According to r²SCAN, the Y-Sc-Ru compound Y2ScRu9 (R-3m, #166) (on the lattice of Y2ScFe9) has a net spin moment of 0.18 μB/atom.

At the r²SCAN level, the Ni-Ag-Cu compound NiAg2Cu4 (R3m, #160) (at 15 GPa) shows a net spin moment of 0.06 μB/atom.